First-principles data

With r2SCAN+rVV10, we obtain for the reaction Hf(NMe2)4 → Hf(NMe2)3* + NMe2* (Hf(NMe2)4 = tetrakis(dimethylamido)hafnium) at a full inhibitor layer of hexamethyldisilazane (bound by SiMe3(NHSiMe3) → Si2C6H18N* + ½ H2; 2.0 per nm²) on bare (110) face of tungsten (simulation cell cross-section 1.48 nm²) (remark: not checked against measurements; from a constrained structure, not a true saddle; the inhibitors move aside, over an unknown barrier) a transition-state energy (relative to the separated reactants) of 2.89 eV, an activation barrier (from the adsorbed state) of 3.56 eV and a shift of the transition-state energy by the inhibitor (inhibited less uninhibited surface, each at its best site) of 6.47 eV.

With LC-ωPBE-D3(BJ)/SMD//B3LYP-D4 with no outer waters, we obtain for the ligand exchange reaction [Fe(H2O)6]³⁺ + CH3S⁻ → [Fe(CH3S)(H2O)5]²⁺ + H2O in water (ligand, in any protonation state: methanethiolate) (remark: the same calculation in ωB97M-V/SMD missed its lab check; the method's mean absolute error on like measurements is 8.8 log units; a ligand is largely a radical, so the oxidation state is only formal) a log10 of the binding constant at 25 °C of 33.4.

With HSE06 hybrid DFT, we obtain for the N_i defect in α-quartz silica in P3_221, No. 154 (charge 0, spin 1/2, about C1 symmetry, nucleus: O with 2 Si at 1.60 to 1.61 Å, 2.65 Å from the atom with the most spin) an isotropic ¹⁷O hyperfine coupling a of -6.11 MHz, an axial ¹⁷O hyperfine coupling b (A∥ = a + 2b) of -1.65 MHz, a quadrupole coupling eQVzz/h of ¹⁷O of -5.70 MHz, a field-gradient asymmetry η of 0.12, a net spin on the atom (in its Voronoi cell) of 0.008 electrons and a net s spin on the atom (in its PAW sphere) of 0.001 electrons.

With ωB97M-V/SMD//B3LYP-D4, we obtain for the aqueous cleavage of the Si-O bond of SiF3-OSiH3 (a cluster model of SiO2) by H2PO4⁻ (3 further explicit waters, etchant at 1 mol/L, associative path) (remark: this method missed its lab check) a Gibbs energy barrier at 25 °C (largest rise from the reactants or any minimum reached first) of 28.5 kJ/mol and a log10 of the Eyring rate per bond in s⁻¹ (25 °C, 1 mol/L of etchant) of 7.8.